Crystal	Symmetry	System	Functional	Remark	Result	measured
Cu5In	P-62m	-	DFT-r2SCAN	-	density of states within about 0.4 eV of the Fermi energy 0.283 states/eV per atom	-
ZrSeHI	-	sheet	HSE06+D3	-	theoretical minimum direct band gap 2.659 eV	-
ordered Co2FeAl0.5Ga0.5	P4/mmm	superlattice period 1 + 1	DFT-PBEsol	-	density 8.271 g/cm^3; ⟨dNN⟩ 2.436 Å; lattice parameter a 3.978 Å; lattice constant c 5.634 Å; mean separation ⟨d⟩ between aluminum and its 8 closest neighbors 2.435 Å; mean separation ⟨d⟩ between gallium and its 8 closest neighbors 2.439 Å	-
WC-type RuB	-	-	DFT-HSE06	-	density of states within about 0.4 eV of the Fermi energy 0.205 states/eV per atom	-
CaTlSCl	-	sheet	rev-vdW-DF2	doubtful	electron affinity χ 4.31 eV	-
VPd2	Immm	-	DFT-HSE06	doubtful: it includes the strain energy of another functional's geometry	formation enthalpy -0.32 eV atom⁻¹	-
NbNi2	Immm	-	rMS-RPBEl	doubtful: it includes the strain energy of another functional's geometry	formation enthalpy -0.24 eV atom⁻¹	-
Sr2FeCuO4	Amm2	superlattice period 1 + 1	DFT-PBEsol	-	density of states within about 0.4 eV of the Fermi energy 0.413 states/eV per atom; DOS spin polarization near EF -47.95 %; maximum local spin moment 2.544 Bohr magnetons	-
CoSe	-	sheet	SevenNet-0 (machine-learned potential)	doubtful: it includes the strain energy of another functional's geometry	formation enthalpy -0.26 eV atom⁻¹	-
Sr2Mg2BiSb	I4mm	superlattice period 1 + 1	PET-OMat-S (machine-learned potential)	-	VRH shear modulus G 22.07 GPa; isotropic Young's modulus in the Voigt–Reuss–Hill (VRH) scheme 54.68 GPa; largest normal-mode wavenumber at the simulation cell's Brillouin-zone center 207.6 1/cm; ν (Hill average) 0.238; longitudinal wave velocity of the polycrystalline aggregate 3.594 km/s; transverse elastic wave velocity in the polycrystal 2.106 km/s	-
MoWN4	P-6m2	1 + 1 superlattice	DFT-HSE06	-	density 9.958 g/cm^3; ⟨dNN⟩ 1.623 Å; lattice parameter a 2.893 Å; lattice constant c 7.726 Å; mean separation ⟨d⟩ between molybdenum and its 6 closest neighbors 2.072 Å; mean separation ⟨d⟩ between tungsten and its 6 closest neighbors 2.080 Å	-
VFePt2	P4/mmm	-	PBEsol+DMFT	-	maximum long-time d-shell magnetic moment in the paramagnetic phase 1.374 Bohr magnetons; instantaneous d-shell moment (maximum over sites) 2.219 Bohr magnetons; quasiparticle mass enhancement factor m*/mb 2.287	-
In4HgSeTeS	P2/m	superlattice period 1 + 1	DFT-HSE06	doubtful: it includes the strain energy of another functional's geometry	formation enthalpy -0.30 eV atom⁻¹	-
BaAu2Ga2	P4/nmm	-	rSCAN	-	density of states within about 0.4 eV of the Fermi energy 0.518 states/eV per atom	-
rock-salt InSe	Fm-3m	-	r²SCAN+D3(BJ)	-	density of states within about 0.4 eV of the Fermi energy 0.434 states/eV per atom	-
NbPt3	I4/mmm	-	BEEF-vdW	-	density of states within about 0.4 eV of the Fermi energy 0.567 states/eV per atom	-
Pt2CoNi2Al3	R3m	-	HISS	-	theoretical bandgap 0.00 eV	-
ordered SrAgBiSe1.5S1.5	Pm	superlattice period 1 + 1	DFT (LDA)	doubtful: it includes the strain energy of another functional's geometry	formation enthalpy -0.95 eV atom⁻¹	-
MgMnSe2	P4/nmm	2 + 2 superlattice	DFT-HSE06	not the ground state	maximum local spin moment 4.548 Bohr magnetons	-
PbO	Pmn21	-	DD-r²SCANH	-	theoretical bandgap 2.80 eV	PbO (phase not stated): band gap = 1.9 eV (298 K)
Al2S2Te	I41md	-	DFT-PBEsol	doubtful: two programs disagree under PBEsol	mean atomic volume 24.8 Å³/atom	-
NbS2H	-	sheet, two layers, parallel, S over H	TASK	-	electron affinity χ 4.10 eV	-
InSeH	Pm	-	rev-vdW-DF2	-	mean atomic volume 25.3 Å³/atom	-
Ge2SnPbC2	Pmm2	superlattice period 2 + 2	DFT (LDA)	doubtful: the cells may differ in a second way, such as a distortion that only some of them made, so their differences needn't come from the stated change	density of states within about 0.4 eV of the Fermi energy 0.292 states/eV per atom	-